formula; case; method; remark; molecular E_ads, negative for exothermic adsorption [eV]
non-crystalline Si₃N₄ with 4.3 surface NH₂ and 4.3 surface NH per square nanometer; "MoCl5 adsorbed on a full inhibitor layer of pinacolborane (bound by HBpin + H* → BC6H12O2* + H2; 1.7 per nm²), cell footprint 1.16 nm²"; rev-vdW-DF2//r2SCAN+rVV10; "not checked against measurements; one patch of a glass that a learned potential made; the slab has a lower form"; -0.77